Calculated properties

| Compound | Symmetry | System | Theory | Result |
|---|---|---|---|---|
| HgZn2S3 | R3m | (11-20) surface, 3.9 Å film | WC | ionization energy 6.1 eV |
| PdAuSn | I4mm | (110) surface plane, 15.0 Å thick layer | PBEsol | density of states within about 0.2 eV of the Fermi level 0.334 states/eV per atom |